DFT results

Q: What does rev-vdW-DF2//r²SCAN+rVV10 give for the etch reaction SnF4(s) + H2O(g) → SnF3(OH)(g) + HF(g) of bulk crystalline SnF4 (I4/mmm) (remark: only r2SCAN+rVV10 has a lab check's verdict)?
A: The overall reaction energy per atom removed is 1.66 eV.

Task: estimate the PBEsol on rescaled r²SCAN geometries result for the C-P pair (interstitial C and P on Ru's site) in Ru (P6_3/mmc, #194) (supercell of 96 sites, pair distance 3.48 Å, 3 shared host neighbours, C with 6 neighbouring Ru) (remark: not checked against measurements; the interaction reaches far, so further shells and periodic images may matter).
Answer: binding energy (positive for attraction) 0.074 eV